DFT results

Q: What does PBEsol+D3(BJ) give for the Na4H3F (110) surface in P4/mmm (11.8 Å thick) (remark: doubtful: it includes the strain energy of another functional's geometry)?
A: The surface energy is 0.47 J/m².

Task: estimate the PBE+D3(BJ) result for ReWS4 in Cm.
Answer: volume 17.2 Å³ per atom

Q: What does MS2 give for a film with its surfaces parallel to the (001) planes of CoIrSi2 (ca. 9 Å thick)?
A: The work function is 4.74 eV.

Q: What does PBE+SOC give for ordered KI0.75Cl0.25 in Pm-3m?
A: The volume is 43.1 Å³ per atom.

Task: estimate the PBE result for AlAg in R-3m.
Answer: density of states within about 0.2 eV of the Fermi level 0.346 states/eV per atom

Task: estimate the LAK result for the SnGe2O6 (001) surface in C2/c (10.6 Å thick).
Answer: ionization potential 7.58 eV

Task: estimate the PET-OMat-S (machine-learned potential) result for a neutral Te vacancy (site 2 of 7) in GeBiSb3Te7 in P3m1 (36-atom cell, from the pure elements) (remark: doubtful: it includes the strain energy of another functional's geometry).
Answer: formation energy 1.09 eV

Task: estimate the PBE result for the ordered Hf0.5Zr0.5N (11-20) surface in P-6m2 (7.8 Å thick) (remark: doubtful: it includes the strain energy of another functional's geometry).
Answer: surface energy 2.73 J/m²